First-principles data

With PBEsol, we obtain for atomic H_ads on the (111) face of copper (Cu) (No. 225) (H in a mid-terrace fcc site on unreconstructed vicinal (332), coordinated to 3 terrace Cu, close-packed B-type steps (triangular microfacet), terrace width 11.7 Å, one H per 7.6 Å of step) a vertical distance above the unrelaxed terrace plane of 0.92 Å and a nearest H–Cu separation of 1.71 Å.